[optB88-vdW] TlKIn₂O₂ (Cm, no. 8): formation energy per atom = -1.10 eV atom⁻¹
[PET-OMAD-S (machine-learned potential)] Hg₅MgSe₅Te (Pmm2, no. 25): formation energy per atom = -0.32 eV atom⁻¹